DFT results

Compound  Symmetry  Functional  Result
Ti5ON4  I4/m  GGA-PBE  shear modulus 164 GPa; elastic modulus 407 GPa
CoGaS3  Cmc21  r2SCAN+rVV10  mass density 4.29 g cm⁻³; ΔE vs. competing phases 84 meV/atom; crystal binding energy relative to isolated atoms 4.05 eV/atom